With Boltzmann equation in PET-OMat, on a structure that the potential relaxed and DFT didn't, we obtain for NaFe2AuO4 (P-3m1) (temperature: 300, grain: 50) a MLIP-BTE fraction of phonon thermal conductivity arising from intermode tunneling at room temperature of 3.00 %, a 4-phonon scattering normalised by total scattering for heat-transporting modes at room temperature (phonon Boltzmann equation, MLFF) of 7.2 %, a Λ_50 at room temperature (phonon BTE, MLIP) of 23.9 nm, a BTE-calculated a-axis lattice thermal conductivity κ_L at room temperature using a machine learning potential (MLP) of 12.23 W/m·K, a lattice thermal conductivity along the b axis at room temperature from the Boltzmann transport equation with a machine-learning potential of 12.23 W/m·K and a κ_ph ∥ c (300 K, BTE, ML potential) of 4.26 W/m·K.
Calculations on the (10-3) surface of CdZn3Sb8 (P21) with r2SCAN+rVV10 (remark: perhaps lowered by a distortion) yield a surface energy of 0.53 J/m2.
Calculations on Au2ZnSiTe4 (I-42m) with r²SCAN yield a volumetric mass density of 7.04 g cm⁻³, a cohesive energy E_c of 2.89 eV/atom and a total density of states (TDOS) at E_F of 0.005 per eV per atom.
With r²SCAN, we obtain for Zn5Ba2O7 (Cmc2_1) a modulus of rigidity of 38 GPa and a Young modulus of 103 GPa.
With Boltzmann equation in PET-OMat, on a structure that the potential relaxed and DFT didn't, we obtain for MnMg3O4 (Cmmm) (temperature: 300) a MLIP-BTE fraction of phonon thermal conductivity arising from intermode tunneling at room temperature of 4.00 %, a 4-phonon scattering normalised by total scattering for heat-transporting modes at room temperature (phonon Boltzmann equation, MLFF) of 7.0 %, a Λ_50 at room temperature (phonon BTE, MLIP) of 35.6 nm, a BTE-calculated a-axis lattice thermal conductivity κ_L at room temperature using a machine learning potential (MLP) of 15.02 W/m·K, a lattice thermal conductivity along the b axis at room temperature from the Boltzmann transport equation with a machine-learning potential of 16.69 W/m·K and a κ_ph ∥ c (300 K, BTE, ML potential) of 18.09 W/m·K.
Calculations on Bi4ThAc3 (R-3m) with r²SCAN yield a λ × mean-squared phonon energy of 21 meV² and a logarithmic average phonon frequency ω_log in r2SCAN of 9.3 meV.
Calculations on Hf3S4 (Amm2) with r²SCAN yield a heat of formation of -1.69 eV/atom.
With r2SCAN+rVV10, we obtain for Ba3PCl3 (Pm-3m) a net magnetization of 0.00 μB per atom.